Computed values

| formula | system | method | remark | surface segregation energy from an interstitial site in bulk W, solute at its most stable site on either fracture surface (negative if bound) [eV] |
|---|---|---|---|---|
| C impurity at the Σ9 (114)[1-10] symmetric tilt grain boundary in body-centered cubic W | one solute atom per 0.85 nm² | DFT-r2SCAN | not checked against measurements | -3.19 |